Calculated properties

1. VGe₂ (vanadium digermanide) [P6₂22], +1.2% biaxial strain in the (11-20) plane: PBEsol+DMFT largest lasting moment of a d shell in the paramagnet 0.337 μB, largest instantaneous moment of a d shell 1.926 μB, mass enhancement of the quasiparticles 1.322
2. Ti4Ir2Co4NiPtAl4 [I-42m], -2% uniaxial strain along [001]: PBEsol+DMFT largest lasting moment of a d shell in the paramagnet 0.813 μB, largest instantaneous moment of a d shell 1.562 μB, mass enhancement of the quasiparticles 2.106